First-principles data

beta-Si3N4 in P63/m, sulfur-for-nitrogen substitution, q = -3, point group C1, approximately Cs
functional: RPBE at r2SCAN's lattice
average distance between the defect S atom and 2 neighboring Si atoms: 2.254 Å